DFT results

Calculations on a (0 1 0)-oriented surface of Mg3ZnO4 (Pmmm, No. 47) (MgZnO2-terminated, with Mg2O2 beneath, from the bulk band edges) with DFT-HSE06 yield an electron affinity of 1.0 eV.
Calculations on a neutral vacancy on the S sublattice in Ba2HfS4 (I4/mmm, No. 139) (4e (0, 0, 0.16), S-rich environment) with r2SCAN+rVV10 yield an unrelaxed E_form of 4.16 eV and a net moment change of 0.0 μ_B.
With r2SCAN+rVV10 with HSE06 band edges, we obtain for Tb substituting for Ag in Ag2In2Te3S (C2, No. 5) (at the chemical potential limit most favorable to the defect) (remark: further charges may be stable) a formation energy in the +2 charge state with the Fermi level at the valence band maximum of 1.49 eV, a formation energy in the +1 charge state with the Fermi level at the valence band maximum of 2.52 eV and a formation energy in the 0 charge state with the Fermi level at the valence band maximum of 3.57 eV.
With r2SCAN+rVV10, we obtain for a dilute Nb impurity in 1T-TiSe2 (remark: it replaces Ti; with a chemical potential of -3.91 eV for the replaced atom) a dissolution energy from the elemental solute of -2.82 eV.
With DFT-r2SCAN, we obtain for Ba4Y2Cu6O13 (Pmmm) a nearest-neighbour Cu–O distance of 1.77 Å, a nearest-neighbour Y–O distance of 2.38 Å and a nearest-neighbour Ba–O distance of 2.71 Å.
With r2SCAN+rVV10, we obtain for Ta2PdS6 (C2/m, No. 12) a layer thickness between outermost atomic planes of 3.63 Å, a bulk interlayer spacing of 5.85 Å and a minimum interatomic separation between neighbouring layers of 3.40 Å.
Calculations on a defect pair of P substituting for Si and As substituting for Si in alpha-quartz SiO2 with DFT-HSE06 (remark: shallow levels aren't counted) yield a highest thermodynamically stable charge state of 2 e.
Calculations on As on Ga's site next to Sn on Ga's site in zinc-blende GaAs (F-43m) with DFT-r2SCAN yield a ΔE relative to the closest pair (lowest found, q = +3, d = 5.67 Å) of -0.13 eV.